DFT results

r²SCAN predicts that SnAl5Mn4 (P4/nmm, No. 129) has a cell volume per atom of 15.8 Å³/atom.
r²SCAN predicts that GaNi20Ge2B6 (Fm-3m, No. 225) has a cell volume per atom of 9.7 Å³/atom.